Calculated properties

(21-34)-twin boundary in A3-structured Hf; r2SCAN (remark: not checked against measurements); ideal fracture energy referenced to plain, relaxed crystal surfaces 3.34 J m-2; W_sep (perfect crystal, cleaved on the boundary planes) 4.32 J m-2